Calculated properties

## monoclinic In2CrF8 (C2/m)
r²SCAN+U shifted to the HSE06 gap results
index of refraction at 36° to the a-axis for a wavelength of 589 nm: 1.54
principal refractive index at 589 nm (axis inclined 49° to c): 1.59
refractive index at 589 nm for light polarized along b: 1.63

## Ce3Ru4Al12 (P63/mmc)
r2SCAN results
formation energy: -0.69 eV/atom

## Pt2AlSn (P21/m)
r2SCAN results
hyperbolic bandwidth: 0.00 eV
mean interband ε″ (800–2500 nm): 27

## orthorhombic LaCu6Al5 (Fddd)
r2SCAN results
imaginary part of the interband dielectric function at 3 eV: 15
imaginary part of the interband dielectric function at 5 eV: 8.0